r2SCAN+rVV10 predicts that Ga2La2Te (R-3m) has a shear modulus of elasticity of 45.0 GPa, a Young's modulus E of 110 GPa, a ν of 0.22, a calculated density of 6.54 g cm⁻³, an inverse volume compressibility of 64.3 GPa and an elastic anisotropy (universal index) of 1.0.

r2SCAN+rVV10 predicts that Bi2Sr6SbP (P21/c) has a shear modulus of elasticity of 14.4 GPa, a Young's modulus E of 37.4 GPa, a ν of 0.30, a calculated density of 4.62 g cm⁻³, an inverse volume compressibility of 30.2 GPa and an elastic anisotropy (universal index) of 0.34.

r²SCAN gives In3AgZr5 (P63/mcm) a shear modulus of elasticity of 55.2 GPa, a Young's modulus E of 141 GPa, a ν of 0.27, a calculated density of 7.64 g cm⁻³, an inverse volume compressibility of 103 GPa and an elastic anisotropy (universal index) of 0.25.

r2SCAN+rVV10 predicts that Y4GeBi2 (I-42d) has a shear modulus of elasticity of 34.3 GPa, a Young's modulus E of 87.7 GPa, a ν of 0.28, a calculated density of 7.24 g cm⁻³, an inverse volume compressibility of 65.7 GPa and an elastic anisotropy (universal index) of 0.51.

r²SCAN gives Zn6Rh (Cmmm) a shear modulus of elasticity of 54.6 GPa, a Young's modulus E of 141 GPa, a ν of 0.29, a calculated density of 7.97 g cm⁻³, an inverse volume compressibility of 110 GPa and an elastic anisotropy (universal index) of 0.40.

r²SCAN predicts that GaFeMn2N (C2/m) has a shear modulus of elasticity of 78.9 GPa, a Young's modulus E of 196 GPa, a ν of 0.24, a calculated density of 6.93 g cm⁻³, an inverse volume compressibility of 127 GPa and an elastic anisotropy (universal index) of 0.11.

r²SCAN predicts that Zn3Pt2Y (P6/mmm) has a shear modulus of elasticity of 54.3 GPa, a Young's modulus E of 144 GPa, a ν of 0.33, a calculated density of 11 g cm⁻³, an inverse volume compressibility of 136 GPa and an elastic anisotropy (universal index) of 0.07.

r2SCAN+U predicts that LaMn3Sc4O12 (Im-3) has a shear modulus of elasticity of 95.8 GPa, a Young's modulus E of 246 GPa, a ν of 0.28, a calculated density of 4.89 g cm⁻³, an inverse volume compressibility of 188 GPa and an elastic anisotropy (universal index) of 0.00.

r²SCAN predicts that FeSc2 (I4/mmm) has a shear modulus of elasticity of 43.8 GPa, a Young's modulus E of 109 GPa, a ν of 0.24, a calculated density of 4.34 g cm⁻³, an inverse volume compressibility of 67.7 GPa and an elastic anisotropy (universal index) of 0.89.

r²SCAN gives BaAgAu2In (I-4m2) a shear modulus of elasticity of 16.5 GPa, a Young's modulus E of 45.6 GPa, a ν of 0.38, a calculated density of 9.94 g cm⁻³, an inverse volume compressibility of 62.5 GPa and an elastic anisotropy (universal index) of 0.41.

r²SCAN predicts that Al2Co21B6 (Fm-3m) has a shear modulus of elasticity of 92.7 GPa, a Young's modulus E of 245 GPa, a ν of 0.32, a calculated density of 8.04 g cm⁻³, an inverse volume compressibility of 231 GPa and an elastic anisotropy (universal index) of 0.61.

r²SCAN gives YNi4Ga (Cmmm) a shear modulus of elasticity of 71.6 GPa, a Young's modulus E of 186 GPa, a ν of 0.30, a calculated density of 7.90 g cm⁻³, an inverse volume compressibility of 155 GPa and an elastic anisotropy (universal index) of 0.21.

r2SCAN+U gives CaCr4P4O16 (P1) a shear modulus of elasticity of 45.4 GPa, a Young's modulus E of 113 GPa, a ν of 0.24, a calculated density of 3.40 g cm⁻³, an inverse volume compressibility of 64.1 GPa and an elastic anisotropy (universal index) of 1.6.

r²SCAN predicts that CaY3Pt2 (Pmc21) has a shear modulus of elasticity of 21.3 GPa, a Young's modulus E of 57.8 GPa, a ν of 0.36, a calculated density of 7.59 g cm⁻³, an inverse volume compressibility of 66.7 GPa and an elastic anisotropy (universal index) of 0.20.

r²SCAN predicts that Co2TaB (P21/c) has a shear modulus of elasticity of 166 GPa, a Young's modulus E of 413 GPa, a ν of 0.24, a calculated density of 12 g cm⁻³, an inverse volume compressibility of 266 GPa and an elastic anisotropy (universal index) of 0.15.

r²SCAN gives nine-layer rhombohedral barium ruthenium trioxide a shear modulus of elasticity of 51.5 GPa, a Young's modulus E of 134 GPa, a ν of 0.30, a calculated density of 6.88 g cm⁻³, an inverse volume compressibility of 114 GPa and an elastic anisotropy (universal index) of 0.58.